Computed values

CaAg2P in Cm was studied in PET-OMat-S (machine-learned potential), where its min. optical phonon freq. at Γ (imag. as negative) equals 50.88 cm^-1.

InGa5Sb6 in P-4m2 was studied in mTASK, where its average electron effective mass equals 0.03 m_e.

Ca3MgTe4 in Pm-3m was studied in r²SCAN, where its heat of formation equals -1.65 eV atom⁻¹.

ordered Sr0.75Ca0.25O in Pm-3m was studied in r²SCAN, where its min. optical phonon freq. at Γ (imag. as negative) equals 87.29 cm^-1.